Calculated properties

We ran r²SCAN+rVV10 on the etch step (*O)2SiF(OH) + HF(g) + NH3(g) → (*O)SiF2(OH) + *OH + NH3(g) (HF breaking the Si-O back bond, with NH3 as the proton's relay) on amorphous SiO2 surface bearing 4.1 OH per square nanometre (at a site where one Si atom starts bonded to F at 1.59, O at 1.59, O at 1.61, O at 1.63 Å, 1.45 nm² cell) (remark: not checked against measurements; one patch of a glass that a learned potential made; one site of one small amorphous model; the reference surface relaxed to a lower form; the surface is metastable, as it has a lower form) and found that its total binding energy of the two co-adsorbed molecules before reaction (negative if bound) is -1.60 eV, its energy of reaction between the separated reactants and the separated products is -0.42 eV, its E_rxn at the best site found, isolated reactants to isolated products is -0.73 eV and its reaction energy with products still adsorbed, relative to the separated reactants is -1.23 eV.